Simulation summary

C₃H₄N₄ [P1̄]; r2SCAN+rVV10; hole effective mass mh* at 17° to the [111̄] axis 0.98 m0; hole effective mass mh* at 23° to the [11̄0] axis 2.0 m0; hole effective mass mh* at 8° to the [101] axis 13 m0
Ta2VSb [Ama2]; r2SCAN; worst-axis ρ0λ 35.3 ×10⁻¹⁶ Ω m²
Cl7 Ga1 Pb3 [C2/m]; r2SCAN+rVV10; hole effective mass along the b axis 0.97 m0; [101] hole mass 1.6 m0; hole effective mass mh* at 15° to the [101̄] axis 4.4 m0
Ir2 Tm1 [Fd3̄m]; r2SCAN; elastic stiffness constant C11 323 GPa; elastic stiffness constant C12 174 GPa; elastic stiffness constant C44 116 GPa